Simulation summary

## intermetallic TaNb3Mo in P-1
MACE-MPA-0 (machine-learned potential) results
formation energy from the elements: -0.07 eV atom⁻¹